DFT results

compound; space group; case; theory; remark; result
orthorhombic ZrSi₂CGe₂; #44; -; PBEsol; -; density of states within about 0.2 eV of the Fermi level 0.329 states/eV per atom
NbW2Si6; C222; -; rev-vdW-DF2; -; density of states within about 0.2 eV of the Fermi level 0.245 states/eV per atom
tetragonal MnFeZn₄; #123; +0.8% axial strain in the [100] direction; BLYP; -; "density of states within about 0.2 eV of the Fermi level 0.556 states/eV per atom; spin polarisation near the Fermi level -26.38 %; largest spin moment on one atom 2.863 μB"
cubic Ni₂CuSb; #225; -; r2SCAN; -; "density of states within about 0.2 eV of the Fermi level 0.471 states/eV per atom; mean Fermi velocity 6.715 10⁵ m/s; Drude plasma energy (mean over directions) 6.697 eV; resistivity times mean free path, ρλ (mean over directions) 7.591 10⁻¹⁶ Ω m²"
cubic Y₂AgSi; #225; constrained to the La₂AgSi lattice; WC; -; "density of states within about 0.2 eV of the Fermi level 0.906 states/eV per atom; mean Fermi velocity 2.835 10⁵ m/s"
tetragonal Ta₃W₂Co; #123; constrained to the Ta₃W₂Mo lattice; LDA; -; density of states within about 0.2 eV of the Fermi level 0.894 states/eV per atom
cubic CoSc₃N; #221; -; WC; -; "density of states within about 0.2 eV of the Fermi level 1.398 states/eV per atom; spin polarisation near the Fermi level 0.14 %; largest spin moment on one atom 0.970 μB"
rhombohedral HgBe₃S₃Te; #160; -; r2SCAN; -; density of states within about 0.2 eV of the Fermi level 0.186 states/eV per atom
Pd2In3; P-3m1; +2.4% uniaxial strain along [0001], other dimensions held; r2SCAN; -; "density of states within about 0.2 eV of the Fermi level 0.279 states/eV per atom; uniaxial stress, positive in tension 3.971 GPa"
hexagonal Cu₅In; #189; -; HISS; -; density of states within about 0.2 eV of the Fermi level 0.221 states/eV per atom
orthorhombic LaAgPdAu; #47; -; LDA; -; "density of states within about 0.2 eV of the Fermi level 0.479 states/eV per atom; mean Fermi velocity 5.741 10⁵ m/s"
tetragonal LaPtIn₃; #107; (001) plane strained biaxially by +2%, remaining dimensions unchanged; HISS; -; "density of states within about 0.2 eV of the Fermi level 0.377 states/eV per atom; energy relative to the unstrained cell 9.365 meV/atom; mean in-plane stress, positive in tension 2.878 GPa"
tetragonal Ta₇Pt; #139; -1.5% axial strain in the [100] direction; PBEsol; -; "density of states within about 0.2 eV of the Fermi level 0.678 states/eV per atom; energy relative to the unstrained cell 2.941 meV/atom; uniaxial stress, positive in tension -3.506 GPa"
LaPdSn; P-62m; +3% uniaxial strain along [11-20]; LDA; -; density of states within about 0.2 eV of the Fermi level 0.303 states/eV per atom
orthorhombic IrRuSi₂; #31; -; optB88-vdW; -; density of states within about 0.2 eV of the Fermi level 0.319 states/eV per atom
V3Mo3Au2; R32; -; r2SCAN; doubtful; density of states within about 0.2 eV of the Fermi level 0.870 states/eV per atom
W4Ni3; P6/mmm; -; vdW-DF3-opt1; -; density of states within about 0.2 eV of the Fermi level 1.138 states/eV per atom
tetragonal SrMgRh₂N₂; #123; -; SG4; -; density of states within about 0.2 eV of the Fermi level 0.466 states/eV per atom
hexagonal MgLuZn; #189; -; HISS; doubtful: it relaxed to a cell whose proportions differ from the given one's by over 8%; density of states within about 0.2 eV of the Fermi level 0.441 states/eV per atom
HfNbSiN; R3m; -; LDA; -; "density of states within about 0.2 eV of the Fermi level 0.418 states/eV per atom; mean Fermi velocity 4.477 10⁵ m/s"
Zr3MoIr2; Cmmm; -; PBEsol; -; "density of states within about 0.2 eV of the Fermi level 0.469 states/eV per atom; shear modulus (Hill average) 74.64 GPa; Young's modulus (Hill average) 199.1 GPa; Poisson's ratio (Hill average) 0.334; longitudinal speed of sound in a polycrystal 5.003 km/s; transverse speed of sound in a polycrystal 2.499 km/s"
cubic Li₃Tl; #225; under 4.5 GPa pressure; HSE06; -; "density of states within about 0.2 eV of the Fermi level 0.306 states/eV per atom; mean Fermi velocity 10.52 10⁵ m/s"
orthorhombic ordered In₀.₅Ga₁.₅AsBi; #38; -; PBEsol; -; "density of states within about 0.2 eV of the Fermi level 0.088 states/eV per atom; shear modulus (Hill average) 23.31 GPa; Young's modulus (Hill average) 60.44 GPa; Poisson's ratio (Hill average) 0.296; longitudinal speed of sound in a polycrystal 3.515 km/s; transverse speed of sound in a polycrystal 1.892 km/s"
tetragonal ZrIr₂Zn; #123; -; vdW-DF3-opt1; -; density of states within about 0.2 eV of the Fermi level 0.229 states/eV per atom